{"compound": "GaSb", "space_group": "F4̄3m", "system": "compressive loading in the [100] direction, uniaxial stress state", "method": "RPBE", "remark": "not checked against measurements", "compressive σ_ideal (Cauchy stress, first peak) [GPa]": 5.16, "compressive engineering strain at peak stress [%]": 18}